compound; symmetry; case; method; distance from B to Ga (the 4 nearest Ga) [Å]; stretching force constant between B and Ga (the 4 nearest Ga) [eV/Å²]
zinc-blende GaAs; F-43m; B on As's site, charge -2; GGA-PBEsol; 2.09; 7.6